Simulation summary

| Crystal | Space group | Method | Result |
|---|---|---|---|
| AgBa8Bi5 | I-4, #82 | r2SCAN+rVV10 | nearest neighbours (Ba–Bi) 3.48 Å; nearest neighbours (Ba–Ag) 3.62 Å |
| Co2SiZn | Fm-3m, #225 | DFT (r2SCAN) | nearest neighbours (Co–Si) 2.41 Å; nearest neighbours (Co–Zn) 2.41 Å |
| Na4S8Zr3 | R-3m, #166 | DFT (r2SCAN) | nearest neighbours (Zr–S) 2.57 Å; nearest neighbours (Na–S) 2.68 Å |
| AlMg3 | Pm-3m, #221 | DFT (r2SCAN) | nearest neighbours (Mg–Al) 3.08 Å; nearest neighbours (Mg–Mg) 3.08 Å |
| Ni5SiTi | P4/mmm, #123 | DFT (r2SCAN) | nearest neighbours (Ni–Si) 2.27 Å; nearest neighbours (Ni–Ni) 2.52 Å; nearest neighbours (Ti–Ni) 2.52 Å |
| Sr3Pt4Al4 | Cmcm | DFT (r2SCAN) | nearest neighbours (Pt–Al) 2.47 Å; nearest neighbours (Sr–Pt) 3.19 Å |
| NiRuTi2 | P4/mmm, #123 | DFT (r2SCAN) | nearest neighbours (Ti–Ni) 2.61 Å; nearest neighbours (Ti–Ru) 2.64 Å |
| Ca3SrZn | Cm, #8 | DFT (r2SCAN) | nearest neighbours (Ca–Zn) 3.05 Å; nearest neighbours (Sr–Zn) 3.29 Å |